First-principles data

hybrid DFT (HSE06) run on MoRhPt2Al4 (space group P4mm) finished: DOS within ~0.2 eV of EF = 0.500 states/eV per atom
hybrid DFT (HSE06) run on MgSe2Te3Zn4 (space group R3m), -2% uniaxial strain along [1-100] finished: lowest Γ-point phonon frequency excluding acoustic modes (imaginary reported as negative) = 28.09 cm^-1
DFT (PBEsol) run on AlB2InSb4 (space group Pmm2) finished: enthalpy of formation = 0.4 eV per atom
HSEsol run on Al2AsBP2 (space group P3m1), -0.5% biaxial strain in the (10-10) plane finished: calculated minimum vertical band gap = 2.017 eV